Computed values

AsS [Pbcn, orthorhombic]
functional: the single-layer tool (HSE06, on r2SCAN+D4's structure)
isolated monolayer bandgap (HSE06): 2.22 eV

rhombohedral Bi2Te3 [R-3m]
functional: HSE
isolated monolayer bandgap (HSE06): 1.54 eV

2H-WSe2
functional: the single-layer tool (HSE06, on r2SCAN+D4's structure)
isolated monolayer bandgap (HSE06): 2.02 eV

2H-MoS2 [P6_3/mmc, hexagonal]
functional: the single-layer tool (HSE06, on r2SCAN+D4's structure)
isolated monolayer bandgap (HSE06): 2.14 eV

tetradymite (Bi2Te2S)
functional: HSE
isolated monolayer bandgap (HSE06): 1.45 eV

GeSe [Cmcm, orthorhombic]
functional: the single-layer tool (HSE06, on r2SCAN+D4's structure)
isolated monolayer bandgap (HSE06): 1.31 eV

InSnTe [R-3m, rhombohedral]
functional: the single-layer tool (HSE06, on r2SCAN+rVV10's structure)
isolated monolayer bandgap (HSE06): 0.86 eV